DFT results

OsAl (Pm-3m), dissolved Ta, rich limits set by the pure elements or spontaneous vacancies, ignoring other compounds by optB86b-vdW on r2SCAN geometries (remark: the same calculation in r2SCAN missed its lab check; this route is in doubt) -> equilibrium activation energy for diffusion by the Os vacancy mechanism, relative to its most stable site (Os-rich limit) 5.70 eV, equilibrium activation energy for diffusion by the Os vacancy mechanism, relative to its most stable site (Al-rich limit) 3.49 eV